Calculated properties

Be<sub>3</sub>ZnO<sub>4</sub> (I-42m) by DD-r²SCANH with spin-orbit coupling → DD-r²SCANH direct–fundamental gap difference E<sub>g</sub>,dir − E<sub>g</sub> 0.00 eV
PbGa<sub>5</sub>La (P4/nmm), (001)-oriented surface by DFT (PBEsol) → work function Φ 3.7 eV
UGd<sub>2</sub>Li<sub>6</sub>N<sub>6</sub> (P-31m) by r2SCAN meta-GGA → formation energy from the elements -1.2 eV atom⁻¹
Ba<sub>4</sub>SiN<sub>4</sub> (P-43n), (110)-oriented surface by r²SCAN+rVV10 → work function Φ 2.3 eV
Al<sub>8</sub>ZnPt<sub>4</sub>Ni<sub>6</sub>Ti (I-4) by DFT (PBEsol) → density 9.38 g/cm³, E<sub>compound</sub> − E<sub>competing</sub> phases 46 meV atom⁻¹, DOS(E<sub>F</sub>) 0.44 per eV per atom
Mg3Ni2Al (Fd-3m) by r2SCAN meta-GGA → rigidity modulus 58 GPa, elastic modulus (E) 141 GPa
Zn<sub>2</sub>HgSe<sub>3</sub> (Cc) by r²SCAN+rVV10 → total magnetic moment per atom 0.0 μ_B/atom
SnNi (C2/m) by r2SCAN meta-GGA → formation energy from the elements -0.2 eV atom⁻¹; vs experiment: SnNi (phase not stated): formation enthalpy -62.7 kJ/mol, or -0.325 eV/atom (298 K)
Ti2Ge2N (P63mc) by r2SCAN meta-GGA → formation energy from the elements -0.8 eV atom⁻¹
Ti<sub>2</sub>Sc<sub>2</sub>N<sub>3</sub> (C2/m) by r2SCAN meta-GGA → theoretical bandgap 0.0 eV
Fe (iron) (P2/m) by r2SCAN meta-GGA → formation energy from the elements 0.1 eV atom⁻¹
In<sub>15</sub>Au<sub>17</sub>Zr<sub>16</sub> (I-43m), (110)-oriented surface by RPBE → E<sub>ad</sub> of O using RPBE -2.06 eV
Ba4AsTe2Br (R-3m) by r²SCAN+rVV10 → density 4.84 g/cm³, E<sub>compound</sub> − E<sub>competing</sub> phases 110 meV atom⁻¹, cohesive energy E<sub>c</sub> 4.20 eV atom⁻¹
orthorhombic magnesium germanium nitride (Pna2<sub>1</sub>) by derived from a search for surface states (r²SCAN+rVV10) (remark: may differ on a face or cut of like energy) → bulk bandgap retention at the surface with a semilocal functional 82 %
Ba<sub>2</sub>TiO<sub>4</sub> (barium orthotitanate) (Pnma) by r2SCAN meta-GGA → density 5.97 g/cm³, cohesive energy E<sub>c</sub> 6.15 eV atom⁻¹; vs experiment: Ba2TiO4 (P21/c): density 5.3 g/cm³ (pycnometric)
Hg<sub>3</sub>Te<sub>2</sub>Se (Imm2) by r²SCAN+rVV10 → bulk elastic modulus 46 GPa
FeGeSi<sub>30</sub> (P1) by HSE06 hybrid DFT → theoretical E<sub>g</sub> (with SOC) 1.21 eV
MnNi2Al3 (P-3m1) by r2SCAN meta-GGA → total magnetic moment per atom 0.0 μ_B/atom
PdZn<sub>4</sub>O<sub>6</sub> (C2/m) by HSE06 hybrid DFT → formation energy from the elements -1.1 eV atom⁻¹
GaYTe (P-3m1) by r²SCAN+rVV10 → bulk elastic modulus 33 GPa
Hg<sub>5</sub>Hf<sub>9</sub>C<sub>8</sub> (P-3m1), face: (0 1 5) by r2SCAN meta-GGA → area-averaged γ of the equilibrium crystal shape (ECS) 0.85 J/m^2, fraction of the Wulff shape covered by the predominant {hkl} family 62 %, flatness of the equilibrium crystal habit 3.34, elongation of the equilibrium morphology 1, sphericity (Wulff construction) 0.68, formation energy of a 5 nm nanoparticle -0.668 eV atom⁻¹
AcAlN2 (P21/c) by r2SCAN meta-GGA → formation energy from the elements -1.5 eV atom⁻¹
Ag<sub>12</sub>Hg<sub>6</sub>Ge<sub>5</sub>RuS<sub>24</sub> (P1) by r²SCANh → formation energy from the elements -0.3 eV atom⁻¹
KMo35Sb14P28 (P-6) by r²SCAN+rVV10 → formation energy from the elements -0.5 eV atom⁻¹